{"formula": "LiYbAs", "sg": "Pnma", "case": "(100) surface, ending in Yb over Li", "xc": "DFT (r2SCAN)", "specific surface energy [J/m²]": 0.9}
{"formula": "VFe4AlSi2", "sg": "R-3m, no. 166", "case": "(10-11) surface plane, Al-terminated, with Fe beneath", "xc": "DFT (r2SCAN)", "workfunction [eV]": 3.9}
{"formula": "NbMnSi", "sg": "P-62m, no. 189", "case": "(0001) surface plane, Nb3Si-terminated, with Mn3Si2 beneath", "xc": "DFT (r2SCAN)", "workfunction [eV]": 4.0}
{"formula": "AgMg2AlTe4", "sg": "I-42m, no. 121", "case": "Mg_Ag defect, at the chemical potential limit most favorable to the defect", "xc": "r2SCAN+rVV10 with HSE06 band edges", "remark": "further charges may be stable", "E_form at the VBM (q = +1) [eV]": -0.88, "E_form at the VBM (q = -1) [eV]": 4.55}